Computed values

Compound & Symmetry & System & Theory & Remark & Result \\
\hline
first intermediate in the aqueous cleavage of the Si-O bond of Si(OSiH3)2(OCH3)-OSiH3 (a cluster model of SiO2) by water & - & 3 further explicit waters, in pure water, associative path; at this point: adduct & B3LYP-D4/C-PCM & - & Si-O bond distance (bond to the leaving group) 1.653 Å \\
H2S* on rutile SnO2(110) fluorinated with 4.7 on-top and 4.7 bridging F per nm² & - & molecular adsorption, coverage 0.78 nm⁻² & r2SCAN+rVV10 & - & Bader charge on the adsorbate (net, positive for electron loss) 0.21 e; shift in the local vacuum level above the surface upon adsorption -0.50 eV \\
baddeleyite-type hafnium(IV) oxide & - & complex formed by nitrogen replacing oxygen and nitrogen replacing oxygen (N_O–N_O), charge +1, spin 1/2, on the O site with 3 Hf at a mean 2.08 Å and the O site with 3 Hf at a mean 2.08 Å, about C1 symmetry, nucleus: N with 1 N at 1.36 Å and 3 Hf at 2.19 to 2.20 Å, part of the defect, 1.36 Å from the atom with the most spin & PBEsol on HSE06 geometries & the sign means little, as η is near 1 & e²Qq/h (¹⁴N) 3.31 MHz \\
dissociation of adsorbed PO into adsorbed O and P on Al/Sc-terminated Al3Sc(111) & - & - & r2SCAN+rVV10//rev-vdW-DF2 & not checked against measurements & reaction energy relative to isolated adsorbed species, without coadsorbate interactions -2.39 eV \\
interstitial H in amorphous In-Zn oxide (In:Zn = 1:3) & - & 153-atom sample no. 3 & DD-PBE0 & a learned potential made the glass; not checked against measurements & E_CBM − ε(+1/-1) for the lowest-energy site at each q (hydride only at q = -1) -0.99 eV; depth of the thermodynamic transition level ε(+1/-1) below the CBM, using the most stable site for each charge -0.88 eV \\
the reaction AlFI* → AlF* + I* on Al/Co-terminated CoAl(110) & - & - & harmonic transition-state theory on optB88-vdW//rev-vdW-DF2 & the same calculation in rev-vdW-DF2 missed its lab check on barriers & log10 of the reverse rate constant in s⁻¹ at 300 °C, per site at unit coverages 9.7 \\
hexagonal Li2Pt & P6/mmm, no. 191 & at the r2SCAN equilibrium geometry & r2SCAN + SOC + Boltzmann transport with a constant relaxation time & the same calculation in r2SCAN missed its lab check on Hall coefficients for a constant mean free path; the lattice has imaginary phonons at 295 K in one or more functionals; a component's sign depends on the scattering that is assumed; so anisotropic that a polycrystal's value can lie far from the mean & weak-field ordinary Hall coefficient at 295 K with the magnetic field along the a axis -1.23 ×10⁻¹⁰ m³/C; R_H (ordinary, B → 0, B ∥ c, T = 295 K, negative if electron-like) 1.52 ×10⁻¹⁰ m³/C; orientation-averaged normal Hall coefficient at 295 K (low field, negative for n-type conduction) -0.313 ×10⁻¹⁰ m³/C \\
sublimation of 2 mol of solid ZnCl2 to 1 mol of gaseous Zn2Cl4 & - & layered P42/nmc structure, 2 f.u. per primitive cell & r2SCAN-D4//rev-vdW-DF2 & the same calculation in rev-vdW-DF2 missed its lab check on differences between like compounds & sublimation energy excluding zero-point and thermal contributions 207.0 kJ mol⁻¹; enthalpy of sublimation at 298 K 202.0 kJ mol⁻¹ \\
4H-SiC & P63mc & Al on Si's site, 4H polytype, hexagonal (h) Si site, charge -1 & r2SCAN meta-GGA & - & Al off-centering distance d_off 0.00 Å \\
gaseous Ti(SiH3)4 & - & name: tetrakis(silyl)titanium & ωB97M-V//ωB97X-D3(BJ) & - & Si 3p character of the orbital vacated on vertical ionization 48 %; Ti 3d character of the orbital vacated on vertical ionization 36 %; H 1s character of the orbital vacated on vertical ionization 7 %; Si 3s character of the orbital vacated on vertical ionization 5 %; weight of the vertical-ionisation hole orbital outside the span of the occupied free-atom shells 5 %; r.m.s. radius of the orbital that loses an electron on vertical ionisation 2.2 Å \\
Si substituting for Ru at the metastable form of the coincidence interface of RuAl(110) with O-terminated α-quartz SiO2(0001) & - & substitution at the most compressed Ru site, coverage one solute per 1.26 nm², 10 and 6 surface cells matched, relative rotation 0°, SiO2 strained 1.1% and -1% & r2SCAN meta-GGA & not checked against measurements; an idealized interface, with no sites tried inside the SiO2; the partner has distorted; the clean interface may be only metastable; may not be fully relaxed; the host has moments that may be an artifact; the interface was relaxed in a higher electronic state & energy of the segregated solute minus that of the solute on a substitutional site in bulk RuAl -0.08 eV \\
a-Si3N4 with 4.3 NH2/nm² and 4.3 NH/nm² & - & reaction FC6H4NH2 → C6H5FN* + H* (by N-H scission, opening one of the surface's Si-N bonds), in-plane cell area 1.16 nm² & ωB97M-V//r2SCAN+rVV10 & r2SCAN+rVV10 missed its lab check on barriers; a lower path may exist; its edge-sharing tetrahedra may be unusually reactive; one patch of a glass that a learned potential made; the slab has a lower form & apparent barrier (transition state vs. separated reactants) 0.77 eV \\
amorphous indium-zinc oxide (1:1 In:Zn) & - & O atom (neighbours In at 2.10 Å (which has 6 O), In at 2.18 Å (5 O), In at 2.20 Å (6 O), In at 2.22 Å (6 O)), defect-free quenched configuration #1 & r2SCAN meta-GGA & not checked against measurements; a learned potential made the glass & O 1s binding energy shift without final-state effects, relative to the O average in the defect-free film -0.05 eV \\
an adatom of Ge on free-standing monolayer GeSe (puckered) & - & - & rev-vdW-DF2 & the same atoms are lower as another defect; such values missed their lab check & (+/0) CTL above the VBM 0.13 eV; (+/0) CTL below the CBM 1.06 eV; (+1/0) charge transition level relative to the vacuum level -4.58 eV; (0/-) CTL above the VBM 1.09 eV; (0/-) CTL below the CBM 0.10 eV; (0/-1) charge transition level relative to the vacuum level -3.63 eV \\
dissociation of SiH3N(C(CH3)(NCH3))(CH3)* into Me-amd* and SiH3* on Ni/Si-terminated NiSi(111) & - & Me-amd: N,N'-dimethylacetamidinate & optB88-vdW//rev-vdW-DF2 & not checked against measurements & reaction energy relative to isolated adsorbed species, without coadsorbate interactions -0.51 eV \\
free-standing Hf0.5Zr0.5O2 slab (parent phase: polar orthorhombic Pca21, orientation: (101), cation layers: 8) & - & polar c axis, layer-by-layer Hf/Zr ordering, OH⁻ and H⁺ adsorbed on the positive and negative faces respectively, each at 2 per 37 Å² & r2SCAN+rVV10 & not checked against measurements; it may have no barrier to the lower form; only metastable & mean QTAIM charge of the cations in cation plane 7 from the surface at the positive end of the polarization 2.64 e; mean QTAIM charge of the cations in cation plane 8 from the surface at the positive end of the polarization 2.60 e \\